wurtzite InN (space group P63mc); r2SCAN; on-site force constant of In (softest direction): 13.9 eV/Å²; on-site force constant of In (intermediate direction): 14.7 eV/Å²; on-site force constant of In (stiffest direction): 14.7 eV/Å²
O vacancy near the interface of HfO₂ on SiO₂ on Si(001), 0.4 Å into the amorphous SiO2 from interface 3, the second interface of SiO2 with HfO2, total charge +1, reaction: H in the O vacancy → the vacancy + H on a nearby anion; HISS + transition-state theory with a kT/h prefactor (remark: one path at one site in one model; not checked against measurements); log10 of the zero-point-corrected forward rate per second (at 125 °C): -14.2; log10 of the zero-point-corrected forward rate per second (at 400 °C): -2.9; log10 of the zero-point-corrected reverse rate per second (at 125 °C): 1.7; log10 of the zero-point-corrected reverse rate per second (at 400 °C): 6.5
In-Ga-O in the amorphous phase (In:Ga at. ratio 1:5), Ga atom (neighbours O at 1.88, 1.90 and 1.92 Å; nearest metal Ga at 3.08 Å; 1.9 Å from the defect) with the most spin in its sphere at an O vacancy holding one H (charge 0; as H on metal; the missing O was bonded to 1 In and 3 Ga; nearest metals Ga at 1.9 Å, Ga at 2.1 Å, In at 2.3 Å, Ga at 2.3 Å and In at 3.5 Å); LAK on r²SCAN geometries (remark: not checked against measurements; a learned potential made the glass; it may ionize in a larger cell; the isotropic part lacks core polarization; this form is never the stable one in HSE06); isotropic ⁶⁹Ga hyperfine coupling: 3383 MHz; principal ⁶⁹Ga hyperfine value (smallest in size): 3313 MHz; principal ⁶⁹Ga hyperfine value (middle in size): 3315 MHz; principal ⁶⁹Ga hyperfine value (largest in size): 3521 MHz
CH3NH adsorbed on Ir(111); r²SCAN+rVV10//rev-vdW-DF2 (remark: the same calculation in rev-vdW-DF2 missed its lab check); formation energy (against CH4(g), NH3(g) and H2(g)): 0.28 eV